First-principles data

rSCAN predicts that Ge₃SiC₄ (P6̄m2) has a computed minimum vertical band gap of 1.742 eV.
SCAN gives Ag₂Au (I4/mmm) (+3% (001) biaxial strain, out-of-plane dimension fixed) a D(E) averaged from about 0.2 eV below to about 0.2 eV above EF of 0.272 states/eV per atom, an average Fermi velocity of 11.94 10⁵ m/s, a strain-induced change in total energy of 21.64 meV per atom and an average in-plane stress (tensile positive) of 6.387 GPa.
DFT-LDA predicts that Sc₂AsTe (P6₃/mmc) has a mean atomic volume of 21 Å3/atom.
HSE gives Au₂ScF₅ (Immm) (at 6 GPa) a mean atomic volume of 14 Å3/atom.
GGA-PBEsol gives zinc-blende cadmium(II) telluride (applied [001]–[110] shear of +1.12%) (remark: doubtful) a mean electronic dielectric constant ε∞ of 9.058, a mean phonon thermal conductivity κph at a temperature of 300 K of 6.611 W m⁻¹ K⁻¹, a direction-averaged lattice contribution to the thermal conductivity at room temperature with every element isotopically pure of 6.769 W m⁻¹ K⁻¹ and a n∞ (orientational average) of 3.010. Experiment gives unstrained CdTe (F-43m) an electronic permittivity of 7.3, a thermal conductivity of 0.06 W/(cm K) (300 K) and a refractive index of 2.69 (at 5000 nm).
HSE gives NiAu₂CuSn₂ (Immm) a mean atomic volume of 18 Å3/atom.
GGA-PBEsol predicts that ScCu₄Ga (F4̄3m) has a computed band gap of 0.0 eV.
GGA-PBEsol predicts that Ga2Al2PAs3 (Fmm2) (+0.75% biaxial strain in the (001) plane) (remark: doubtful) has a mean electronic dielectric constant ε∞ of 11.00 and a n∞ (orientational average) of 3.317.
HSE gives W₂Ti₂GeSi₇ (P4mm) a D(E) averaged from about 0.4 eV below to about 0.4 eV above EF of 0.257 states/eV per atom.
PET-OMAD-S (machine-learned potential) gives Ga4AlBN6 (R3) a wavenumber of the lowest-lying optical phonon at the Brillouin zone centre (negative if imaginary) of 158.0 1/cm.
GW (G0W0@HSE06) gives RbAgTe (P6₃/mmc) a computed minimum vertical band gap of 1.591 eV.
HSEsol gives MgSc₂In (Cmcm) a mean atomic volume of 22 Å3/atom.
PBEsol+D3 gives Rb₂AuH₅ (I4mm) a me* of 0.97 m0.
HSE predicts that Ra₂SrWO₆ (C2/m) has a computed minimum vertical band gap of 4.298 eV.
MACE-MPA-0 (machine-learned potential) predicts that Al₃Sb₂As (Cm) has a bulk modulus of 56 GPa.
HSE gives hafnium digermanide (Cmcm) ([001] axis strained uniaxially by -1%) a computed band gap of 0.0 eV. As measured, unstrained HfGe2 (Cmcm) has a band gap of 0 eV (a metal, no gap).
r2SCAN+D3(BJ)-ATM gives strontium hafnium oxide (C2/m) a frequency of the highest optical mode at Γ in the computed cell of 665.0 1/cm.
PBEsol+SOC gives ScPt2In (P4/mmm) a D(E) averaged from about 0.2 eV below to about 0.2 eV above EF of 0.449 states/eV per atom.
vdW-DF-cx gives SrHgSi (P63/mmc) a mean atomic volume of 26 Å3/atom.
GGA-PBEsol predicts that Sn4ZnTe5 (I4) has a wavenumber of the lowest-lying optical phonon at the Brillouin zone centre (negative if imaginary) of 41.83 1/cm.
GGA-PBEsol gives KCdAs (P4/nmm) a length of lattice vector a of 4.516 Å, a cell length c of 7.871 Å, a density of 4.686 g/cm^3 and a mean NN distance of 2.986 Å.
r²SCAN gives SrCaYAgSe₄ (P2/m) ((001) biaxial strain, ε = -1.6%) a d_max from Se to its first coordination shell of 3.070 Å and a (001) out-of-plane strain of 1.439 %.
PET-OMAD-S (machine-learned potential) predicts that Ba₂PtCuSb₂ (P6̄m2) has a bulk modulus of 54 GPa.
DD-r2SCANH gives LiBiS₂ (R3̄m) ((0001) biaxial strain, ε = -1.5%) a computed minimum vertical band gap of 2.308 eV.
HSE gives K₃AuI₂ (I4/mmm) a wavenumber of the lowest-lying optical phonon at the Brillouin zone centre (negative if imaginary) of 22.08 1/cm.
PET-OMat-S (machine-learned potential) gives GeHfO₃ (P2₁/m) a bulk modulus of 78 GPa.
PET-OMat-S (machine-learned potential) predicts that InAl₃PSb₃ (Pmm2) (remark: without LO-TO splitting) has a top zone-centre optical mode of 356 1/cm.
HSE predicts that antifluorite dimagnesium germanide (Fm3̄m) has an E_f of -0.3 eV/atom. As measured, it has a formation enthalpy of -115 kJ/mol (CaF2 type (C1), 298 K).
r2SCAN+SOC gives Pt5Au (P4/mmm) (+2.4% biaxial strain in the (001) plane) a mean atomic volume of 16 Å3/atom.
AM05 gives PbWO₅ (Cm) a me* of 0.59 m0.
rVV10 gives ZrW2S2Se4 (C2) a wavenumber of the lowest-lying optical phonon at the Brillouin zone centre (negative if imaginary) of -101.5 1/cm.
DFT-LDA predicts that Al₃GaP₂As₂ (Pmm2) has a mean atomic volume of 21 Å3/atom.